amorphous GaGeTe (atomic ratio Ga:Ge:Te = 22:25:53) was studied in r2SCAN meta-GGA (remark: a learned potential made the glass), where its static dielectric constant ε0 equals 18.8.

amorphous Hf19.8Y16.2O64 was studied in r2SCAN with HSE06's shift (remark: a learned potential made the glass), where its calculated Tauc gap energy ET equals 5.46 eV and its index of refraction at 633 nm equals 2.052.